[r2SCAN+rVV10] 16-formula-unit rock-salt MgO supercell with 2 Al_Mg and 2 Li_Mg, most stable configuration found, fully relaxed, P4/mmm symmetry, pseudocubic a ≤ b ≤ c (remark: this method missed its lab check): frequency of the soft mode polarized along a = 192 cm^-1, soft-mode frequency ωs in the b direction = 224 cm^-1, soft TO mode frequency for E ∥ c = 224 cm^-1, fraction of the a-axis ionic permittivity due to the soft mode = 0.61, soft-mode fraction of the ionic dielectric constant along b = 0.29, c-axis soft-mode contribution normalized to the c-axis ionic dielectric constant = 0.29
[PBEsol] rutile-phase TiO2 with 1 zinc substituted for titanium and 1 interstitial zinc for every 8 formula units, lowest-energy arrangement identified, zero stress, space group P1, ideal rutile cell setting with a ≤ b (remark: the same calculation in r2SCAN+rVV10 missed its lab check; functionals give different forms of the rutile cell; functionals disagree on whether it's polar; the cell is polar, so this may be a frozen ferroelectric's response; undoped rutile TiO2 comes out much too soft): frequency of the soft mode polarized along a = 147 cm^-1, soft-mode frequency ωs in the b direction = 147 cm^-1, soft TO mode frequency for E ∥ c = 241 cm^-1, fraction of the a-axis ionic permittivity due to the soft mode = 0.16, soft-mode fraction of the ionic dielectric constant along b = 0.11, c-axis soft-mode contribution normalized to the c-axis ionic dielectric constant = 0.13
[r2SCAN+rVV10] 8-formula-unit perovskite CaTiO3 cell containing 1 Sc in place of Ti and 1 H on interstitial sites, stress-free P1 cell, most stable ordering found, pseudocubic frame with a ≤ b ≤ c (remark: this method missed its lab check; the cell is polar, so this may be a frozen ferroelectric's response): frequency of the soft mode polarized along a = 131 cm^-1, soft-mode frequency ωs in the b direction = 76 cm^-1, soft TO mode frequency for E ∥ c = 151 cm^-1, fraction of the a-axis ionic permittivity due to the soft mode = 0.30, soft-mode fraction of the ionic dielectric constant along b = 0.71, c-axis soft-mode contribution normalized to the c-axis ionic dielectric constant = 0.15
[PBEsol] perovskite SrHfO3 with 1 In for Hf and 1 Ta for Hf in 8 formula units, lowest arrangement found, stress-free, space group P-1, pseudocubic axes a ≤ b ≤ c (remark: the same calculation in r2SCAN+rVV10 missed its lab check): frequency of the soft mode polarized along a = 126 cm^-1, soft-mode frequency ωs in the b direction = 134 cm^-1, soft TO mode frequency for E ∥ c = 134 cm^-1, fraction of the a-axis ionic permittivity due to the soft mode = 0.20, soft-mode fraction of the ionic dielectric constant along b = 0.08, c-axis soft-mode contribution normalized to the c-axis ionic dielectric constant = 0.11
[PBEsol] a (001) superlattice of perovskite SrTiO3 and SrHfO3, 1 and 3 cation planes in turn, stress-free, space group Pc, pseudocubic axes a ≤ b (remark: the same calculation in r2SCAN+rVV10 missed its lab check; the cell is polar, so this may be a frozen ferroelectric's response; omits the quantum motion that keeps real SrTiO3 non-polar): frequency of the soft mode polarized along a = 166 cm^-1, soft-mode frequency ωs in the b direction = 166 cm^-1, soft TO mode frequency for E ∥ c = 83 cm^-1, fraction of the a-axis ionic permittivity due to the soft mode = 0.07, soft-mode fraction of the ionic dielectric constant along b = 0.07, c-axis soft-mode contribution normalized to the c-axis ionic dielectric constant = 0.11
[r2SCAN+rVV10] (Sc, Nb) co-doped BaTiO3 perovskite (1 Sc and 1 Nb on Ti sites per 8 f.u.), stress-free monoclinic Cm phase, most stable ordering found, pseudocubic frame with a ≤ b ≤ c (remark: this method missed its lab check; the cell is polar, so this may be a frozen ferroelectric's response): frequency of the soft mode polarized along a = 116 cm^-1, soft-mode frequency ωs in the b direction = 116 cm^-1, soft TO mode frequency for E ∥ c = 161 cm^-1, fraction of the a-axis ionic permittivity due to the soft mode = 0.12, soft-mode fraction of the ionic dielectric constant along b = 0.12, c-axis soft-mode contribution normalized to the c-axis ionic dielectric constant = 0.12
[r2SCAN+rVV10] a (001) superlattice of anatase TiO2 and GeO2, 2 and 1 cation planes in turn, stress-free, space group C2/c, the ideal anatase cell's axes a ≤ b (remark: this method missed its lab check): frequency of the soft mode polarized along a = 284 cm^-1, soft-mode frequency ωs in the b direction = 284 cm^-1, soft TO mode frequency for E ∥ c = 431 cm^-1, fraction of the a-axis ionic permittivity due to the soft mode = 0.14, soft-mode fraction of the ionic dielectric constant along b = 0.14, c-axis soft-mode contribution normalized to the c-axis ionic dielectric constant = 0.98
[LDA] (Zn, Ta) co-doped rutile TiO2 with 2 Zn and 4 Ta on Ti sites in 12 formula units, lowest arrangement found, stress-free, space group Cmmm, the ideal rutile cell's axes a ≤ b (remark: the same calculation in r2SCAN+rVV10 missed its lab check; undoped rutile TiO2 comes out much too soft): frequency of the soft mode polarized along a = 76 cm^-1, soft-mode frequency ωs in the b direction = 76 cm^-1, soft TO mode frequency for E ∥ c = 121 cm^-1, fraction of the a-axis ionic permittivity due to the soft mode = 0.21, soft-mode fraction of the ionic dielectric constant along b = 0.21, c-axis soft-mode contribution normalized to the c-axis ionic dielectric constant = 0.32
[r2SCAN+rVV10] Zr-site-substituted BaZrO3 in the perovskite structure (1 C per 8 f.u.), R3m phase, no external stress, a ≤ b ≤ c in pseudocubic notation (remark: this method missed its lab check; the cell is polar, so this may be a frozen ferroelectric's response; its symmetry isn't settled): frequency of the soft mode polarized along a = 19 cm^-1, soft-mode frequency ωs in the b direction = 19 cm^-1, soft TO mode frequency for E ∥ c = 19 cm^-1, fraction of the a-axis ionic permittivity due to the soft mode = 0.41, soft-mode fraction of the ionic dielectric constant along b = 0.41, c-axis soft-mode contribution normalized to the c-axis ionic dielectric constant = 0.41
[r2SCAN+rVV10] perovskite BaTiO3 with 1 substitutional W_Ti and 1 V_Ba in 8 formula units, most stable configuration found, fully relaxed, R3m symmetry, pseudocubic a ≤ b ≤ c (remark: this method missed its lab check; the cell is polar, so this may be a frozen ferroelectric's response): frequency of the soft mode polarized along a = 60 cm^-1, soft-mode frequency ωs in the b direction = 60 cm^-1, soft TO mode frequency for E ∥ c = 60 cm^-1, fraction of the a-axis ionic permittivity due to the soft mode = 0.22, soft-mode fraction of the ionic dielectric constant along b = 0.22, c-axis soft-mode contribution normalized to the c-axis ionic dielectric constant = 0.22
[LDA] a (001) superlattice of anatase TiO2 and SiO2, 2 and 1 cation planes in turn, stress-free, space group C2/c, the ideal anatase cell's axes a ≤ b (remark: the same calculation in r2SCAN+rVV10 missed its lab check): frequency of the soft mode polarized along a = 394 cm^-1, soft-mode frequency ωs in the b direction = 394 cm^-1, soft TO mode frequency for E ∥ c = 478 cm^-1, fraction of the a-axis ionic permittivity due to the soft mode = 0.12, soft-mode fraction of the ionic dielectric constant along b = 0.12, c-axis soft-mode contribution normalized to the c-axis ionic dielectric constant = 0.81
[PBEsol] 8-formula-unit perovskite BaZrO3 cell containing 1 Al in place of Zr and 1 H on interstitial sites, stress-free P1 cell, most stable ordering found, pseudocubic frame with a ≤ b ≤ c (remark: the same calculation in r2SCAN+rVV10 missed its lab check; functionals disagree on whether it's polar; the cell is polar, so this may be a frozen ferroelectric's response): frequency of the soft mode polarized along a = 111 cm^-1, soft-mode frequency ωs in the b direction = 119 cm^-1, soft TO mode frequency for E ∥ c = 108 cm^-1, fraction of the a-axis ionic permittivity due to the soft mode = 0.11, soft-mode fraction of the ionic dielectric constant along b = 0.18, c-axis soft-mode contribution normalized to the c-axis ionic dielectric constant = 0.33
[r2SCAN+rVV10] rutile TiO2 supercell (16 formula units) with 1 Ga substituting for Ti and 1 Cl for O, minimum-energy configuration among those examined, no residual stress, sp. gr. Cm, rutile parent-cell axes (a ≤ b) (remark: this method missed its lab check; the rutile cell can't hold a distortion that may lower it; the cell is polar, so this may be a frozen ferroelectric's response; undoped rutile TiO2 comes out much too soft): frequency of the soft mode polarized along a = 73 cm^-1, soft-mode frequency ωs in the b direction = 73 cm^-1, soft TO mode frequency for E ∥ c = 58 cm^-1, fraction of the a-axis ionic permittivity due to the soft mode = 0.19, soft-mode fraction of the ionic dielectric constant along b = 0.19, c-axis soft-mode contribution normalized to the c-axis ionic dielectric constant = 0.53
[LDA] anatase polymorph of TiO2 with 1 In and 1 Sb incorporated substitutionally at Ti sites for every 16 formula units, minimum-energy configuration among those sampled, fully optimized, Pm symmetry, axes as in undistorted anatase, ordered a ≤ b (remark: the same calculation in r2SCAN+rVV10 missed its lab check; functionals disagree on whether it's polar; the cell is polar, so this may be a frozen ferroelectric's response): frequency of the soft mode polarized along a = 36 cm^-1, soft-mode frequency ωs in the b direction = 244 cm^-1, soft TO mode frequency for E ∥ c = 320 cm^-1, fraction of the a-axis ionic permittivity due to the soft mode = 0.61, soft-mode fraction of the ionic dielectric constant along b = 0.54, c-axis soft-mode contribution normalized to the c-axis ionic dielectric constant = 0.21